First-principles data

| compound | space group | functional | density ρ [g/cc] | cohesion energy [eV per atom] |
|---|---|---|---|---|
| CsTlWO4 | C2/c | r2SCAN | 6.08 | 5.22 |